Simulation summary

Task: estimate the PBEsol+DMFT result for Hf2PdGe2 (100) in P4/mbm, No. 127 (6.5 Å thick).
Answer: largest lasting moment of a d shell in the paramagnet 0.020 μB, largest instantaneous moment of a d shell 0.786 μB and mass enhancement of the quasiparticles 1.006

Q: What does r²SCAN give for a neutral Zn vacancy (8-fold site) in Sc3Pt2Zn9 in C2/m (28-atom cell, from the pure elements)?
A: The formation energy is 1.0 eV.

Q: What does r²SCAN give for Pd2NiTe6 (010) in C2/m, No. 12 (6.0 Å thick)?
A: The work function is 4.8 eV.

Task: estimate the r²SCAN result for the neutral lanthanum self-interstitial (La_i) in La2Au3Al4Ge in P-4m2, No. 115 (30-atom supercell, elemental reference states).
Answer: formation energy 3.4 eV

Q: What does HSEsol+SOC give for Cu2GeSSe2 in Cmc21, No. 36?
A: The mean electron effective mass is 0.13 m_e.

Task: estimate the r2SCAN+rVV10 result for a neutral iron monovacancy (V_Fe) (site 3 of 5) in Fe5Co3B8 in Pm, No. 6 (32-atom supercell, elemental reference states) (remark: doubtful: it includes the strain energy of another functional's geometry).
Answer: formation energy 1.6 eV

Q: What does r2SCAN+D3(BJ) give for a nanosheet of ZnSbI in Cmcm, No. 63 (1L nanosheet)?
A: The ionization energy is 5.0 eV.

Task: estimate the rVV10 result for a neutral sulfur antisite on the selenium site (S_Se) (site 3 of 3) in Pt5S4Se3Te3 in P1, No. 1 (periodic cell with 30 atoms).
Answer: density of states within about 0.4 eV of the Fermi level 0.289 states/eV per atom

Task: estimate the rMS-RPBEl result for a neutral platinum monovacancy (V_Pt) (site 3 of 4) in Hf2Pt9Ga in P4/mmm, No. 123 (periodic cell with 24 atoms).
Answer: density of states within about 0.4 eV of the Fermi level 0.394 states/eV per atom

Q: What does HSE give for Cu2SiSSe2 (100) in Cmc21, No. 36 (17.0 Å thick)?
A: The ionization energy is 5.7 eV.

Q: What does HSE give for Ta4AlSi (100) in I422, No. 97 (6.2 Å thick)?
A: The density of states within about 0.2 eV of the Fermi level is 0.902 states/eV per atom.

Task: estimate the r²SCAN result for a neutral Cu vacancy in Y5AgCu2 in I4/mcm (32-atom cell, from the pure elements).
Answer: formation energy 1.1 eV

Task: estimate the MACE-MPA-0 (machine-learned potential) result for CaRh2GaGe (100) in I4mm, No. 107 (6.2 Å thick).
Answer: surface energy 1.3 J/m2

Q: What does r²SCAN give for a thin film exposing the (110) face of Mg2Cr2O7 (roughly 15 angstroms thick, using the ordered phase's crystallographic axes)?
A: The ionization energy is 5.2 eV.

Task: estimate the r²SCAN result for Ru substituting for Ti in AlB2-type TiB2 in P6/mmm (1 in 8).
Answer: density of states within about 0.4 eV of the Fermi level 0.241 states/eV per atom

Task: estimate the PET-OMat-S (machine-learned potential) result for CsK2Br3 in Immm, No. 71.
Answer: shear modulus (Hill average) 6.11 GPa, Young's modulus (Hill average) 15.68 GPa, Poisson's ratio (Hill average) 0.283, longitudinal speed of sound in a polycrystal 2.613 km/s, transverse speed of sound in a polycrystal 1.438 km/s and elastic Debye temperature 137.0 K

Q: What does GGA-PBEsol give for ruthenium-site silver (Ag_Ru) (site 3 of 4) in Ru7Rh2Pt in P-6m2, No. 187 (dopant: Ag, 4.76%)?
A: The density of states within about 0.4 eV of the Fermi level is 1.007 states/eV per atom.

Q: What does mBEEF give for germanium-site indium (In_Ge) in Ni7GeSb2P2 in I4/mmm, No. 139 (on 1 of 4 sublattice sites)?
A: The density of states within about 0.4 eV of the Fermi level is 0.402 states/eV per atom.

Task: estimate the r2SCAN+rVV10 result for ScMnPt2 (100) in I4/mmm, No. 139 (6.1 Å thick).
Answer: net magnetic moment 1.1 μB/atom

Task: estimate the HSE result for tungsten-site bismuth (Bi_W) (11-fold site) in WAl4 in P1, No. 1 (on 1 of 6 sublattice sites) (remark: doubtful: it includes the strain energy of another functional's geometry).
Answer: substitution energy 3.7 eV

Task: estimate the TM result for HfZrN2O (100) in I4mm, No. 107 (8.0 Å thick).
Answer: electron affinity 2.3 eV

Q: What does TASK give for RaSr2Cd6As6 in P-31m, No. 162?
A: The calculated band gap is 1.2 eV.

Task: estimate the SevenNet-0 (machine-learned potential) result for GdFe2B2 (101) in I4/mmm, No. 139 (6.7 Å thick).
Answer: surface energy 1.9 J/m2

Task: estimate the r²SCAN result for silicon-site gallium (Ga_Si) (site 1 of 3) in TiCo6Si6 in P-31m, No. 162 (on 1 of 18 sublattice sites) (remark: doubtful).
Answer: net spin moment of the cell 2.68 μB

Task: estimate the HSE result for MnAu4Ag (110) in P4/mmm, No. 123 (9.5 Å thick) (remark: not the ground state).
Answer: net magnetic moment 0.8 μB/atom

Q: What does HSE give for RbAgInCl6 (100) in C2, No. 5 (6.9 Å thick) (remark: doubtful: it includes the strain energy of another functional's geometry)?
A: The surface energy is 0.1 J/m2.

Task: estimate the HSE result for Ge substituting for Si in GdMnSi in P4/nmm (1 in 8) (remark: doubtful: it includes the strain energy of another functional's geometry).
Answer: substitution energy -0.2 eV

Q: What does Stillinger-Weber (force field) give for Hg2Zn2S3Se in Cm, No. 8?
A: The lowest optical phonon at the zone centre (negative if imaginary) is 60.76 cm⁻¹.

Task: estimate the BEEF-vdW result for Mg11AuZn2Ga2 in P1, No. 1 (short dopant–dopant distance).
Answer: density of states within about 0.4 eV of the Fermi level 0.373 states/eV per atom

Task: estimate the DFT-LDA result for a neutral zinc monovacancy (V_Zn) in MgCdZn2O4 in Pmm2, No. 25 (periodic cell with 32 atoms) (remark: doubtful: the moment doesn't fit the electron count, so bands are partly filled on this k-mesh).
Answer: net spin moment of the cell 1.712 μB and largest spin moment on one atom 0.195 μB

Task: estimate the HSE result for the (110) surface of KSrRhH6 in F-43m (8.1 Å film).
Answer: surface energy 0.4 J/m2

Task: estimate the HSE result for Ti2CrCo (110) in P4/mmm, No. 123 (4.2 Å thick) (remark: doubtful: it includes the strain energy of another functional's geometry).
Answer: surface energy 2.4 J/m2